{"compound": "RbAu3SnSi2Te6", "space_group": "P3", "method": "r2SCAN+rVV10", "elastic shear modulus [GPa]": 10, "Young's modulus (Y) [GPa]": 25}
{"compound": "ScNb3O", "space_group": "P4/mmm", "system": "(001) surface", "method": "PBEsol", "E_surf [J/m2]": 1.4}
{"compound": "La2Pt2O7", "space_group": "Fd-3m", "method": "r2SCAN", "ΔEf [eV/atom]": -2.1}
{"compound": "magnesium chromium sulfide (Mg16Cr3S19)", "space_group": "R-3m, rhombohedral", "method": "r2SCAN", "remark": "the magnetic order is undecided", "max. atomic moment [μ_B]": 3.45, "spontaneous magnetization [T]": 0.00}